{"compound": "(110)-oriented anatase TiO2 surface", "space_group": "I41/amd", "system": "6.7 Å slab", "method": "GGA-PBE", "theoretical energy band gap [eV]": 2.17, "experimental value": "bulk TiO2 (anatase, I41/amd): band gap = 3.2 eV (bulk)"}
{"compound": "monoclinic Be2Al3GaO8", "space_group": "Pm", "method": "GGA-PBEsol", "directionally averaged hole effective mass (harmonic mean) [m0]": 2.432}
{"compound": "tetragonal KFe2As2", "space_group": "I4/mmm", "system": "neutral vacancy on the Fe sublattice, 25 atoms per supercell", "method": "GGA-PBEsol", "mean radial displacement of the defect's first coordination shell (positive outward) [Å]": -0.047, "maximum atomic displacement in the host lattice [Å]": 0.135}
{"compound": "(110)-oriented chalcopyrite AgAlS2 surface", "space_group": "I-42d", "system": "9.9 Å slab", "method": "PBEsol+D3(BJ)", "remark": "doubtful: it includes the strain energy of another functional's geometry", "surface energy γ [J/m²]": 0.79}